DFT results

LDA run on Ga in Si(001) at −3.5% strain under As at Δμ = −0.2 eV finished: surface energy per unit area = 0.551 J/m^2, critical Δμ for surface clearing = -0.940 eV, average surface stress = 1.81 N/m, phase-boundary distance = 0.74 eV, segregation energy ΔE_seg = -0.220 eV